Calculated properties

SiI$_4$/hydroxylated m-HfO$_2$($\bar{1}$11), OH density 2.3 nm⁻² terminal and 2.3 nm⁻² bridging, coverage 0.76 per nm², intact by ωB97M-V//r2SCAN+rVV10 (remark: not checked against measurements; partly dissociated, with a bond stretched by over 18%; at best metastable, as a reacted form is lower in r2SCAN+rVV10) => adsorption energy (negative if bound) -1.49 eV
SiH$_3$OC(CH$_3$)(CHC(CH$_3$)(O))* → SiH$_2$OC(CH$_3$)(CHC(CH$_3$)(O))* + H* on Ir(211) by rev-vdW-DF2 (remark: this method missed its lab check; a lower, chelated state may have been missed; it probably has a faster way to split; the saddle is mainly another motion than the bond's breaking) => activation barrier from the adsorbed reactant 0.20 eV
NiAl(110) (clean surface), surface Al atom (bonded to 6 Ni and 3 Al, and to Cl and W of the adsorbate; 0.1 Å above the adsorbate-free surface's top heavy atom) beside reacted WCl6 (split into Cl4W (on Al and Ni) and 2 × Cl (on Al and Ni)), coverage 1.08 per nm² by PBEsol ΔSCF on r2SCAN+rVV10 geometries (remark: its lab check passed, but had no case like this; other products may be lower) => core-level Al 2p3/2 binding-energy shift (relative to the substrate's own line) 0.48 eV
trigonal W$_2$C (P$\bar{3}$1m), Ag diffusing by the vacancy mechanism, on W's site, paired with a vacancy of W, rich limits set by the pure elements or spontaneous vacancies, ignoring other compounds by optB86b-vdW on r2SCAN geometries (remark: the same calculation in r2SCAN missed its lab check; diffusion in real samples may be far faster) => activation energy of diffusion with equilibrium vacancies (W-rich) 4.47 eV, activation energy of diffusion with equilibrium vacancies (C-rich) 4.39 eV
gas-phase dissociative electron attachment e⁻ + PH(NMe2) → PH⁻ + NMe2 by CCSD(T)//ωB97X-D3(BJ) (remark: not checked against measurements) => thermochemical threshold energy at 0 K 1.94 eV
TiSi$_2$ growth on the Si-terminated (111) surface of C54-phase TiSi$_2$ by thermal ALD (TiBr$_4$ first, SiH$_4$ second), doses: 10 Pa for 2 s then 100 Pa for 10 s, with 5 s purges by a mean-field microkinetic model on optB88-vdW//rev-vdW-DF2 (worse than guessing on published processes) (remark: this model missed its lab check; some by-products' volatility is assumed; saturation is unsure, as dense layers rebuild the surface; no growth of TiSi2; that may be false, as this functional puts deposition too far uphill) => net Si growth per cycle (100 °C) 0.00 atoms/nm², net Ti growth per cycle (100 °C) 0.00 atoms/nm², net Si growth per cycle (200 °C) 0.17 atoms/nm², net Ti growth per cycle (200 °C) 0.087 atoms/nm²
third intermediate in the aqueous cleavage of the Si-N bond of Si(OH)3-NHSiF3 (a cluster model of silicon nitride) by HF with H3O⁺, 3 further explicit waters, etchant at 1 mol/L, its parts already together, associative path; at this point: adduct by ωB97M-V/SMD//B3LYP-D4 => Si-N Wiberg bond order (bond to the leaving group) 0.36, intrinsic atomic orbital charge on the central Si 1.93 e, intrinsic atomic orbital charge on the leaving N -0.98 e, Si-F Wiberg bond order (new bond) 0.60
clean Si(001)-(2×1) with a single subsurface Sn dopant atom just under the site, reaction PH3(g) → PH2* + H* (dissociative adsorption) at the two atoms of one dimer (bare Si and bare Si), 2.36 nm² cell by HSE06-D3(BJ)//r2SCAN+rVV10 (remark: r2SCAN+rVV10 missed its lab check on barriers; the adsorbed state is at another site) => activation barrier (from the adsorbed state) 0.88 eV
gas-phase dissociative electron attachment e⁻ + LaCl2(NMe2) → LaCl(NMe2) + Cl⁻ by ωB97M-V//ωB97X-D3(BJ) (remark: not checked against measurements) => thermochemical threshold energy at 0 K 1.87 eV
amorphous Si$_{36}$F$_8$O$_{68}$ representing fluorosilicate glass (SiOF) with 7 at.% F, reaction Si-F + HF → Si-F + HF of one molecule with one Si-F bond, at one 1.58 Å bond picked as typical, with the attacked Si bonded to F at 1.58, O at 1.60, O at 1.60 and O at 1.61 Å, and the leaving F to 1 Si by r2SCAN+rVV10 (remark: this method missed its lab check on reaction energies; the glass is a bond-switching model; an exchange, so it measures only a rearrangement of the glass) => reaction energy (from the free gas and the empty glass, with the by-product removed to the gas, negative if favourable) 0.00 eV
cyclo[CH2CH2CHCHCH] adsorbed on Mo(110) by rev-vdW-DF2 => net Bader charge on the adsorbate -0.88 e, work function change on adsorption (one adsorbate per 1.12 nm²) -0.59 eV, highest harmonic wavenumber of the adsorbate 2936 cm-1
marcasite-type CoSb$_2$, r2SCAN structure, axes c < a < b by r2SCAN + spin-orbit coupling => ballistic conductance per area (across the (111) plane) 0.356 ×10¹⁵ S/m²
reaction Ru(CH3)(Cp)* → Ru(Cp)* + CH3* on Ru(0001) by harmonic transition-state theory on RPBE//rev-vdW-DF2 (remark: no saddle, as the path falls straight to the products) => log10 of the forward rate constant in s⁻¹ (200 °C) 12.2, log10 of the forward rate constant in s⁻¹ (300 °C) 12.2, log10 of the forward rate constant in s⁻¹ (400 °C) 12.1, log10 of the backward rate constant in s⁻¹ (300 °C, per site at unit coverages) 4.2
wz-GaN, stress-free, single domain by LDA (remark: not checked against measurements) => piezoelectric constant e33 0.81 C/m², piezoelectric constant e31 -0.47 C/m², piezoelectric constant e15 -0.32 C/m², piezoelectric constant e31,f of a clamped film -0.66 C/m²
aqueous-phase Si–N bond breaking by HF in silicon nitride modeled by the Si(NH$_2$)$_3$-NHSi(NH$_2$)$_3$ cluster, 3 further explicit waters, etchant at 1 mol/L, an alternative to the lowest path found, associative path by r2SCAN-D4/SMD//B3LYP-D4 (remark: this method missed its lab check; ωB97M-V's Si-N barriers are far below those from measured etch rates) => Gibbs energy barrier at 25 °C (largest rise from the reactants or any minimum reached first) 53.5 kJ/mol
cubic HfN (Fm$\bar{3}$m), in tension along [100], other stresses relaxed by PBEsol => true tensile stress (at 1% tensile strain) 5.94 GPa, true tensile stress (at 2.5% tensile strain) 13.4 GPa, true tensile stress (at 5% tensile strain) 22.9 GPa, true tensile stress (at 7.5% tensile strain) 29.6 GPa
polar orthorhombic (Pca21) HfO2 with Ti on 6.25% of the cation sites, clamped to the polar phase's (111) plane at -3% biaxial strain, in its own lowest orientation, one quasi-random Hf30Ti2O64 cell by r2SCAN+rVV10 (remark: not checked against measurements) => shortest edge of the pseudocubic cell 4.954 Å, middle edge of the pseudocubic cell 4.969 Å, longest edge of the pseudocubic cell 5.151 Å
amorphous Al$_2$O$_3$ with 7.2 OH/nm², reaction O-H* + Si3H8 → O-SiH2(SiH3)* + SiH4, 1.11 nm² cell by ωB97M-V//r2SCAN+rVV10 (remark: not checked against measurements; one patch of a glass that a learned potential made; other bonds change too; the slab has a lower form) => reaction energy (from the separated reactants to the adsorbed products) -1.83 eV, reaction energy (from the separated reactants to the separated products) -1.46 eV, desorption energy of the gaseous product 0.37 eV
gas-phase dissociative electron attachment e⁻ + InCl2(OPh) → InCl2 + OPh⁻ by r2SCAN-D4//ωB97X-D3(BJ) (remark: not checked against measurements) => thermochemical threshold energy at 0 K -0.14 eV
relaxed Si$_{0.75}$Ge$_{0.25}$(001) capped with SiO$_2$, Si atom (bonded to 4 Si at 2.27 to 2.37 Å; 2.2 Å into the Si0.75Ge0.25 from the interface) in a stack by HSE06 (remark: one small model of the interface; the alloy is an ordered stand-in) => intrinsic-atomic-orbital (IAO) charge of Si (ground state) -0.17 e
interstitial H in a stack of amorphous SiO2 between Pt(111) electrodes, 10.4 Å from the electrode's outer plane at interface 1, in the amorphous SiO2, 9.9×10¹³ per cm² by HSE06 (remark: one site in one model; includes a false magnetism of the electrode) => charge state at the electrode's Fermi level 1 e, number of Bader electrons that the electrode gains from the defect 0.59, length of the H atom's shortest bond, to O 0.970 Å, Bader charge of the H atom 0.66 e
bare p(2×2) buckled-dimer (100) surface of silicon modified by adding 6.8 HF per square nanometer, recoil ejection of F from the surface, kick along the outward normal to the F atom, which has 1 F-Si bond to the surface and is outermost, 1.18 nm² cell at 0 K by r²SCAN (remark: this method missed its lab check on differences between elements' cohesive energies) => frozen-atom removal energy (to take neutral F far away with every atom frozen) 6.73 eV
GaN with 8.33% cation-site Y doping in the layered-hexagonal (h-BN-type) phase, layers held planar, clamped to the wurtzite phase's (0001) plane at +3% biaxial strain, one quasi-random Ga44Y4N48 cell by r2SCAN+rVV10 (remark: not checked against measurements) => lattice constant a 3.329 Å, lattice constant c 4.793 Å
gas-phase ligand exchange Ir(acac)(cod) + SiH2Cl2 → Ir(cod)Cl + SiH2ClOC(CH3)(CHC(CH3)(O)), acac: acetylacetonate, cod: 1,5-cyclooctadiene by PW6B95-D3(BJ)//ωB97X-D3(BJ) (remark: not checked against measurements) => reaction enthalpy at 298 K 73.2 kJ/mol